DFT results

1. HfNiRuV in P4mm, tetragonal: PET-OMat-S (machine-learned potential) formation enthalpy -0.32 eV/atom
2. Al3NiRu in Cmme, orthorhombic, 2/2 SL: PBEsol formation enthalpy -0.60 eV/atom
3. Co3MoTi4 in P4/mmm, tetragonal: r2SCAN (remark: doubtful: it includes the strain energy of another functional's geometry) formation enthalpy -0.24 eV/atom
4. AlCoNiRu in P4/mmm, tetragonal, 2/2 SL: r2SCAN (remark: doubtful: it includes the strain energy of another functional's geometry) formation enthalpy -0.19 eV/atom
5. AsPS2U2 in P4/nmm, tetragonal, 1/1 SL: PET-OMat-S (machine-learned potential) formation enthalpy -1.16 eV/atom
6. BiLaLiNaSe4 in Pm, monoclinic, 2/2 SL: r²SCAN+D4 (remark: doubtful: it includes the strain energy of another functional's geometry) formation enthalpy -1.42 eV/atom
7. FeHf3Se2Zr3 in P31m, trigonal, 2/2 SL: PBEsol formation enthalpy -0.71 eV/atom
8. Ag2AuIn in P3m1: PBEsol+D3(BJ) (remark: doubtful: it includes the strain energy of another functional's geometry) formation enthalpy 0.02 eV/atom
9. CoNiPt4 in P4/nmm, tetragonal, 2/2 SL: r2SCAN formation enthalpy -0.15 eV/atom
10. GaPtTa6 in Pm-3, cubic: PBEsol formation enthalpy -0.27 eV/atom
11. Fe2IrRhTi4 in P4/mmm, tetragonal, 1/1 SL: optPBE-vdW formation enthalpy -0.63 eV/atom
12. AlNaTe2 in P-3m1, trigonal: LDA (remark: doubtful: it includes the strain energy of another functional's geometry) formation enthalpy -0.63 eV/atom
13. FePtRu in I4mm, tetragonal: r2SCAN (remark: not the ground state; doubtful) formation enthalpy -0.01 eV/atom
14. CoFe4MnPt2 in P-6m2, hexagonal, 1/1 SL: PBEsol (remark: doubtful) formation enthalpy 0.05 eV/atom
15. Rb2AgP in Cmcm: PBEsol formation enthalpy -0.31 eV/atom
16. Ba3SSe2 in P-3m1: LDA (remark: doubtful: it includes the strain energy of another functional's geometry) formation enthalpy -2.11 eV/atom
17. FeRu2Sc3 in P4/mmm, tetragonal: HSE06 (remark: doubtful: it includes the strain energy of another functional's geometry) formation enthalpy -0.49 eV/atom
18. GaNiSc in Imma, orthorhombic: r²SCAN+rVV10 formation enthalpy -0.65 eV/atom
19. Bi4SSe2 in R-3m, rhombohedral: r²SCAN+D3(BJ) formation enthalpy -0.32 eV/atom
20. CuIn2Ni5 in R-3m, rhombohedral: LDA (remark: doubtful: it includes the strain energy of another functional's geometry) formation enthalpy -0.05 eV/atom
21. MgAlGaSe4 in P2, 2 + 2 superlattice: PET-OMAD-S (machine-learned potential) formation enthalpy -0.84 eV/atom
22. Al4GaGeMn2 in P-3m1, trigonal, 2/2 SL: PET-OMat-S (machine-learned potential) formation enthalpy -0.14 eV/atom
23. AuPd2Sn in Fm-3m, cubic: PBEsol formation enthalpy -0.41 eV/atom
24. Co3Ir3Ti2 in R-3m, rhombohedral, 1/1 SL: r²SCAN+rVV10 (remark: doubtful: a missing or small moment may come from starting with too little spin, or none) formation enthalpy -0.41 eV/atom
25. Zr2Ti2IrCu in P4/mmm, 1 + 1 superlattice: PBEsol formation enthalpy -0.39 eV/atom
26. AsCaPRb2Sr in Pmm2, orthorhombic, 1/1 SL: PET-OMat-S (machine-learned potential) formation enthalpy -0.77 eV/atom
27. Sc8FeRuCo2 in P422, 1 + 1 superlattice: OFR2 (remark: doubtful: it includes the strain energy of another functional's geometry) formation enthalpy -0.23 eV/atom
28. HfS2 in P63/mmc, hexagonal: r²SCAN+D3(BJ) formation enthalpy -1.65 eV/atom
29. CGaHf2 in R-3m, rhombohedral: rMS-RPBEl (remark: doubtful: it includes the strain energy of another functional's geometry) formation enthalpy -0.80 eV/atom
30. MoNi3Pd4 in P-4m2, tetragonal: PET-OMat-S (machine-learned potential) formation enthalpy 0.01 eV/atom
31. C4LaY in P4/mmm, tetragonal, 1/1 SL: PET-OMat-S (machine-learned potential) formation enthalpy -0.23 eV/atom
32. IrTi in P4/mmm, tetragonal: optB88-vdW formation enthalpy -0.92 eV/atom